Simulation summary

- bare Cu(111), reaction AlHMe2 → AlHMe* + Me* (AlHMe2 = hydridodimethylaluminium) at a full inhibitor layer of aniline (bound by aniline → C6H6N* + ½ H2; 5.4 per nm²), 1.48 nm² cell: rev-vdW-DF2//r²SCAN+rVV10 (remark: not checked against measurements; includes a rearrangement of the surface; other bonds change too; the inhibitors move aside, over an unknown barrier) reaction energy (from the separated reactants to the adsorbed products) -0.49 eV
- Si(100)-(2×1), with one NH2 and one H on each dimer, and every NH2 on the same side of the row, reaction N-H* + MoO2Cl2 → N-MoO2Cl* + HCl at a full inhibitor layer of butanethiol (bound by BuSH + NH2* → C4H9S* + NH3; 3.4 per nm²), less one molecule per cell,, 1.18 nm² cell: rev-vdW-DF2//r²SCAN+rVV10 (remark: not checked against measurements) reaction energy (from the separated reactants to the adsorbed products) 0.04 eV, reaction energy (from the separated reactants to the separated products) 0.28 eV
- α-cristobalite SiO2(101) slab terminated with NH2 at 4.9 groups/nm², reaction N-H* + HfCp(NMe2)3 → N-Hf(C5H5)(NMe2)2* + HNMe2 (HfCp(NMe2)3 = (cyclopentadienyl)tris(dimethylamido)hafnium), 1.63 nm² cell: rev-vdW-DF2//r²SCAN+rVV10 (remark: not checked against measurements; the slab has a lower form; the surface is metastable, as it has a lower form) reaction energy (from the separated reactants to the adsorbed products) -0.64 eV, reaction energy (from the separated reactants to the separated products) -0.51 eV, reaction energy (from the separated reactants to the separated products, with the surface annealed) -0.63 eV, desorption energy of the gaseous product 0.13 eV
- amorphous HfO2 with 6.7 OH per nm², reaction Hf(NMe2)4 → HfC8H24N4(H)* (in which the surface's O-H bond parts, with what it took from the surface in brackets; Hf(NMe2)4 = tetrakis(dimethylamido)hafnium) at a full inhibitor layer of butyl(dimethylamino)dimethylsilane (bound by SiMe2(nBu)(NMe2) + H* → SiC6H15* + C2H7N; 2.5 per nm²), 1.19 nm² cell: HSE06-D3(BJ)//r²SCAN+rVV10 (remark: not checked against measurements; a product has no bond to the surface, and might desorb; one patch of a glass that a learned potential made) reaction energy (from the separated reactants to the adsorbed products) -0.04 eV